Calculated properties

| Compound | Symmetry | System | Theory | Result |
|---|---|---|---|---|
| vacancy-ordered double perovskite PdCs2I6 | - | - | GGA-PBEsol | bulk modulus 12 GPa |
| MgCd3Te4 | Pmm2 | +2.4% shear strain between [001] and [010] | GGA-PBEsol | calculated band gap 1.0 eV |